Simulation summary

LaNiAs2 in No. 119 by r²SCAN => net magnetic moment 0.0 μB/atom
ordered Zr1.5Ti0.5Cu in No. 99 by r²SCAN => net magnetic moment 0.0 μB/atom
CsCl-type ScPt by revTPSS => net magnetic moment 0.0 μB/atom
Ti2CN in R-3m by r²SCAN => net magnetic moment 0.0 μB/atom
antifluorite dilithium sulfide in No. 225 by r2SCAN+rVV10 => net magnetic moment 0.0 μB/atom
Y6Ga2N in No. 225 by GGA-PBEsol => net magnetic moment 0.0 μB/atom
H-lanthanum orthoborate in No. 11 by r²SCAN => net magnetic moment 0.0 μB/atom
ZrAsTe in No. 71 by r²SCAN => net magnetic moment 0.0 μB/atom
AgTe3 in No. 229 by vdW-DF-cx => net magnetic moment 0.0 μB/atom
TiTa3C4 in No. 221 by r²SCAN => net magnetic moment 0.0 μB/atom
Fe2Co3Si in No. 164 by r²SCAN => net magnetic moment 1.8 μB/atom
Pd3Se8 in No. 148 by r²SCAN => net magnetic moment 0.0 μB/atom
ZrMnPt6 in P4/mmm by r²SCAN => net magnetic moment 0.6 μB/atom
HfV2O6 in No. 136 by r2SCAN+U => net magnetic moment 0.2 μB/atom
tetragonal platinous sulfide by r²SCAN => net magnetic moment 0.0 μB/atom
Fe2Ni5Al in No. 123 by r²SCAN => net magnetic moment 1.0 μB/atom
ZrAs2 in Pnma by r²SCAN => net magnetic moment 0.0 μB/atom
rhombohedral B13C2 by r²SCAN => net magnetic moment 0.0 μB/atom
MnZnGa in No. 194 by r²SCAN => net magnetic moment 0.0 μB/atom
chalcopyrite zinc tin diarsenide by r²SCAN => net magnetic moment 0.0 μB/atom
MnTiO3 (manganese metatitanate) in No. 161 by r2SCAN+U => net magnetic moment 0.0 μB/atom
Mn3O4 in I41/amd by r²SCAN => net magnetic moment 0.0 μB/atom; vs experiment: saturation moment per atom 0.264 μB (body-centred tetragonal, 0 K)
Ta3W13 in Pm-3m by r²SCAN => net magnetic moment 0.0 μB/atom
Ni5Pt2 in No. 12 by r²SCAN => net magnetic moment 0.7 μB/atom